Computed values

Q: What does mBEEF give for Ca₂Pd₆Si (0001) (R-3m, #166) (5.0 Å film)?
A: The calculated band gap is 0.0 eV.

Task: estimate the r2SCAN+rVV10 result for Ta₃Ru₄Al (11-20) (R-3m, #166) (4.4 Å film).
Answer: calculated band gap 0.0 eV

Q: What does PBEsol give for CaCuAs (110) (I4₁md, #109) (7.2 Å film)?
A: The calculated band gap is 0.4 eV.

Q: What does rVV10 give for TaS2 (C2/m)?
A: The calculated band gap is 0.0 eV.

Q: What does vdW-DF-cx give for Pt₂AuCu (11-20) (P6₃/mmc, #194) (6.9 Å film)?
A: The calculated band gap is 0.0 eV.

Q: What does PBEsol give for CuAgP2Se2 (Pmc21)?
A: The calculated band gap is 0.0 eV.

Task: estimate the r²SCAN result for Ta₂MoPt (P4/mmm, #123).
Answer: calculated band gap 0.0 eV

Q: What does HSE06+D3 give for an atomically thin sheet of ZrPtSSe₃ (Cm, #8) (1 layer)?
A: The calculated band gap is 1.3 eV.

Task: estimate the HSEsol result for Ni₆TiSiGe₃ (P-6m2, #187).
Answer: calculated band gap 0.0 eV

Task: estimate the HSE06 result for TiCoNiZn (100) (I-4m2, #119) (3.8 Å film).
Answer: calculated band gap 0.0 eV

Task: estimate the r2SCAN-L result for PdZn₃ (100) (I4/mmm, #139) (9.2 Å film).
Answer: calculated band gap 0.0 eV

Q: What does optB88-vdW give for La₄PtNi₃ (Pmm2, #25)?
A: The calculated band gap is 0.0 eV.

Task: estimate the PBEsol+DMFT result for CuMnBiSe₃ (010) (P2₁/m, #11) (7.9 Å film) (remark: not the ground state).
Answer: calculated band gap 1.7 eV

Task: estimate the PBEsol result for Li₂Ba₂PSb (11-20) (P-6m2, #187) (9.4 Å film).
Answer: calculated band gap 0.7 eV

Task: estimate the HSE06 result for Ta₂WN₃ (11-20) (P-6m2, #187) (7.3 Å film).
Answer: calculated band gap 0.0 eV

Q: What does r²SCAN give for MgCo₅Ga₄ (P4/mmm, #123)?
A: The calculated band gap is 0.0 eV.

Task: estimate the HISS result for WVO₄ (P-42₁m, #113).
Answer: calculated band gap 0.0 eV

Task: estimate the HSE06 result for LaNi₃Zn₂ (110) (Cmcm, #63) (12.2 Å film).
Answer: calculated band gap 0.0 eV

Task: estimate the HSE06+D3(BJ) result for an atomically thin sheet of TeAsCl (P3m1, #156) (3 layers).
Answer: calculated band gap 0.0 eV

Task: estimate the HISS+SOC result for cubic Rb₃Bi (110) (12.6 Å film) (remark: doubtful: the gap is so narrow that the bands may be crossed or inverted).
Answer: calculated band gap 0.0 eV

Q: What does HISS give for CsBF₄ (001) (Pnma, #62) (11.5 Å film)?
A: The calculated band gap is 10.4 eV.

Q: What does PBEsol give for Ba₂PtCu (11-20) (R3m, #160) (8.9 Å film)?
A: The calculated band gap is 0.0 eV.

Task: estimate the PBEsol result for ordered Ti₂In₀.₅Ga₀.₅ (100) (C2/m, #12) (13.5 Å film).
Answer: calculated band gap 0.0 eV

Task: estimate the HSE12 result for a (10-10) film of SrPt2CuSi2 (about 11 Å thick (on the ordered crystal's own axes)).
Answer: calculated band gap 0.0 eV

Task: estimate the HSE06 result for alpha-cristobalite GeO₂ (101) (12.3 Å film).
Answer: calculated band gap 5.1 eV
Experimentally, bulk GeO2 (amorphous) has an optical gap of 5.63 eV.

Task: estimate the HSE06 result for ZrPtSi (10-10) (P-62m, #189) (3.8 Å film).
Answer: calculated band gap 0.0 eV

Q: What does HSE06 give for scheelite CaWO₄?
A: The calculated band gap is 5.8 eV.

Task: estimate the optPBE-vdW result for Pb4Sn2Mg2Te3S5 (P1).
Answer: calculated band gap 0.7 eV

Q: What does PBEsol+DMFT give for NbAu (Cmme)?
A: The calculated band gap is 0.0 eV.

Task: estimate the PBEsol+DMFT result for Fe₂Co₄SiGe₃ (Pmm2, #25).
Answer: calculated band gap 0.0 eV

Q: What does HSE06 give for MgCd₃S₂Se₂ (11-20) (R3m, #160) (8.4 Å film)?
A: The calculated band gap is 2.7 eV.

Task: estimate the PBEsol result for a (001) slab of YSc₂Te₄ (about 13 Å thick (on the ordered crystal's own axes)).
Answer: calculated band gap 0.0 eV